Calculated properties

Q: What does DFT-PBEsol give for a PbSnSe2(100) slab (P4/nmm, no. 129) (d_slab = 6.5 Å)?
A: The electron affinity (EA) is 4.1 eV.

Task: estimate the DFT-r2SCAN result for Ta6CoSn2 (P31m, no. 157).
Answer: D(E) averaged from about 0.4 eV below to about 0.4 eV above E_F 0.572 states/eV per atom

Q: What does DFT-HSE06 give for the (110) surface of Sr2Rh3Sb4 (Fmmm) (10.3 Å film)?
A: The E_vac − E_F is 3.7 eV.

Q: What does DFT-HSE06 give for a Ba2Zr3O8(110) slab (C2/m, no. 12) (d_slab = 5.7 Å)?
A: The calculated E_gap is 4.7 eV.

Q: What does DFT-r2SCAN give for a Ba4PdAu(001) slab (C2/c, no. 15) (d_slab = 6.4 Å)?
A: The surface energy per unit area is 0.3 J m⁻².

Q: What does DFT-PBEsol give for a Cl atom occupying a S lattice site in Sc4ZnS2 (P21/m, no. 11) (1-in-8 replacement)?
A: The substitution energy E_sub is 1.3 eV.

Q: What does DFT-r2SCAN give for CsKSc2Te4 (C2/m, no. 12) (remark: doubtful)?
A: The electron effective mass m* is 0.71 m_e.

Task: estimate the DFT-PBEsol result for a Ga atom occupying a Zn lattice site (site 2 of 2) in MgCd2Zn2O5 (Cm, no. 8) (1-in-6 replacement).
Answer: substitution energy E_sub -1.1 eV

Task: estimate the r2SCAN+D3(BJ) result for Hf2PtSe4TeS (Cm, no. 8) (remark: doubtful: the cell and its end members may not have kept one structure).
Answer: mixing energy relative to Hf2PtSe4Te2 and Hf2PtSe4S2 in the Cm structure -21.36 meV/atom

Task: estimate the DFT-PBEsol result for an Ag3Sn(100) slab (I4/mmm, no. 139) (d_slab = 4.2 Å) (remark: doubtful: the k-mesh, or the interpolation on it, may be too coarse).
Answer: E_vac − E_F 4.3 eV

Task: estimate the DFT-r2SCAN result for a Ga atom occupying an In lattice site in Mg4Ag3In (P4/mmm, no. 123) (1-in-4 replacement).
Answer: D(E) averaged from about 0.4 eV below to about 0.4 eV above E_F 0.257 states/eV per atom

Q: What does MACE-MPA-0 (machine-learned potential) give for CsRbPuO2Br4 (Cm, no. 8)?
A: The bulk modulus is 12 GPa.

Q: What does DFT-HSE06 give for an Y2Cu2O5(010) slab (C2/m, no. 12) (d_slab = 7.8 Å)?
A: The calculated E_gap is 0.5 eV.

Task: estimate the DFT-HSE06 result for a BaScAuTe3(110) slab (Cmcm, no. 63) (d_slab = 12.5 Å) (remark: doubtful: it includes the strain energy of another functional's geometry).
Answer: surface energy per unit area 0.3 J m⁻²

Q: What does DFT (LDA) give for Z-phase NbCrN?
A: The calculated E_gap is 0.0 eV.

Q: What does DFT-HSE06 give for BaPd5Au7 (Imm2, no. 44)?
A: The D(E) averaged from about 0.4 eV below to about 0.4 eV above E_F is 0.301 states/eV per atom.